Within r²SCAN, an O atom (bonded to 2 Ga and 1 Zn; 3.12 Å from the defect) at an O vacancy (charge +2; the missing O was bonded to 2 In, 1 Ga and 1 Zn; nearest metals Zn at 1.9 Å, In at 2.3 Å, In at 2.5 Å, Ga at 2.5 Å and Ga at 3.6 Å) in amorphous In-Ga-Zn-O (In:Ga:Zn = 10:1:1) (remark: not checked against measurements; a learned potential made the glass; without the cell's charged background, about 0.2 eV higher per unit of positive charge; with the core hole its sign may differ) is found to have an O 1s BE shift (initial state only) vs. mean O BE of the defect-free film of 0.61 eV and a defect-induced initial-state shift in the O 1s binding energy of the same atom of 0.18 eV.
Within PBE0-D3(BJ)//ωB97X-D3(BJ), the gas-phase ion-pair formation e⁻ + GeMe3(OPh) → GeMe3⁺ + OPh⁻ + e⁻ (remark: not checked against measurements) is found to have a 0 K thermochemical threshold energy of 7.32 eV.
a-Ga2O3:O_i (site where the 0 charge state forms a peroxide anion, each O coordinated to two Ga, at 1.86 and 2.16 Å for one O and 1.90 and 2.16 Å for the other) was studied in HSE06 (relaxed in HSE06) (remark: a learned potential made the glass; not checked against measurements, and a related check on crystals missed; one site in one model), where its transition level ε(0/-) measured down from the CBM equals 0.61 eV, its transition level ε(-/2-) measured down from the CBM equals 1.95 eV, its transition level ε(0/2-) measured from the VBM equals 2.43 eV, its transition level ε(0/-) measured from the VBM equals 3.10 eV and its transition level ε(-/2-) measured from the VBM equals 1.76 eV.
Within r²SCAN, P-substituted 3C-SiC (F-43m) at a doping level of 1.8×10²¹ atoms/cm³ (3.7% of C lattice positions) (without spin-orbit coupling, periodic arrangement of neutral dopant atoms, undoped bulk r2SCAN cell dimensions) (remark: not checked against measurements) is found to have a Fermi energy measured from the bottom of the conduction band of 0.692 eV.